{"formula": "amorphous phase of In-Ga-Zn-O with 2:2:1 cation stoichiometry", "case": "Ga atom (bonded to 5 O; 3.73 Å from the defect) at interstitial H (charge -1; as H on metal; nearest metals Zn at 1.6 Å, In at 2.0 Å, In at 3.3 Å, Ga at 3.4 Å and In at 3.6 Å)", "xc": "LAK on r2SCAN geometries", "remark": "such values missed their lab check; a learned potential made the glass; usually not the lowest form at this charge; includes a lasting rearrangement of the glass", "⁷¹Ga C_Q [MHz]": 7.7}
{"formula": "gaseous OsCp2", "case": "name: bis(cyclopentadienyl)osmium", "xc": "binary-encounter-Bethe (BEB) theory on Hartree-Fock orbitals with an ωB97M-V threshold", "remark": "not checked against measurements; Hartree-Fock's electronic state may differ from DFT's", "maximum total electron-impact ionization cross section [Å²]": 29.3, "electron energy E_max at peak ionization cross section [eV]": 71}
{"formula": "hydrogen transfer from adsorbed Mo(OH) to the Si-terminated (10-11) surface of hexagonal MoSi2 to form adsorbed MoO", "xc": "optB88-vdW//rev-vdW-DF2", "remark": "the same calculation in rev-vdW-DF2 missed its lab check", "activation energy from the adsorbed reactant [eV]": 0.94}
{"formula": "second transition state (TS2) in the mechanism by which H3PO4 cleaves the Si–O bond of Si(OH)3-OSiF3 (a cluster representing SiO2) in water", "case": "3 further explicit waters, etchant at 1 mol/L, associative path; at this point: Si-O breaks and H transfer", "xc": "ωB97M-V/SMD//B3LYP-D4", "WBI(Si–O_leaving)": 0.21, "intrinsic atomic orbital partial charge on the central silicon atom [e]": 1.92, "leaving-oxygen IAO charge [e]": -1.03}
{"formula": "Si", "sg": "Fd-3m", "case": "ordered alloy with B on 1 of 16 Si sites, neutral Si15B cell of symmetry F-43m, in tension along [111], other stresses relaxed", "xc": "r2SCAN", "remark": "on a coarse k-mesh that may miss the band edges", "bandgap between the highest occupied and lowest unoccupied states at the maximum of the r2SCAN stress–strain curve (zero if the guest species contributes free carriers) [eV]": 0.00}
{"formula": "H-covered GaN(0001) surface", "case": "reaction SiH2(g) + H* → SiH3* (insertion in a surface bond) at a surface Ga atom, three-quarters of the surface atoms H-terminated, A = 1.05 nm² per cell", "xc": "HSE06-D3(BJ)//r2SCAN+rVV10", "remark": "not checked against measurements; a structure isn't fully relaxed", "adsorption energy prior to reaction, negative for binding [eV]": -1.98, "product energy referenced to the separated reactants [eV]": -3.05}
{"formula": "complexation reaction [MoO2(OH)2(H2O)] + C2H4O2 → [MoO2(C2H3O2)(OH)(H2O)2] in water", "case": "ligand, in any protonation state: acetate", "xc": "DLPNO-CCSD(T)/CBS//B3LYP-D4 plus ωB97M-V/SMD solvation with no outer waters", "remark": "not checked against measurements, and ωB97M-V/SMD's mean absolute error on binding constants is 8.1 log units", "base-10 logarithm of the equilibrium constant at 25 °C": -0.7}
{"formula": "clean (110) surface of molybdenum", "case": "reaction Hf(NMe2)4 → Hf(NMe2)3* + NMe2* (Hf(NMe2)4 = tetrakis(dimethylamido)hafnium) at a full inhibitor layer of butanethiol (bound by BuSH → C4H9S* + ½ H2; 5.9 per nm²), A = 1.54 nm² per cell", "xc": "optB88-vdW//r2SCAN+rVV10", "remark": "not checked against measurements; a surface atom is drawn up, over an unknown barrier; from a constrained structure, not a true saddle", "transition-state energy relative to the separated reactants [eV]": 6.50, "reaction barrier from the adsorbed state [eV]": 7.30, "ΔETS, inhibited minus uninhibited surface, each at its best site [eV]": 9.25}